Pd$_{5}$AuSn$_{4}$ (space group Immm, No. 71) / DFT-r2SCAN / mean Bader basin volume (Pd) 18.4 Å³ / mean Bader basin volume (Au) 24.4 Å³ / mean Bader basin volume (Sn) 18.9 Å³
Ca$_{2}$YHfP$_{4}$ (space group P2/m, No. 10) / DFT-r2SCAN / mean Bader basin volume (Ca) 13.5 Å³ / mean Bader basin volume (Y) 14.6 Å³ / mean Bader basin volume (Hf) 13.8 Å³ / mean Bader basin volume (P) 30.9 Å³
RaGa2I8 (space group C2/m) / r2SCAN+rVV10 / formation energy -0.94 eV/atom
Cs$_{2}$In$_{2}$(Te$_{4}$O$_{10}$)(TeO$_{3}$)$_{2}$ (space group P$\bar{1}$, No. 2) / DFT-r2SCAN / shear modulus 18.4 GPa / Young's modulus 46.5 GPa / Poisson ratio 0.27 / density 5.26 g/cm³ / hydrostatic bulk modulus 28.3 GPa / universal anisotropy index 1.7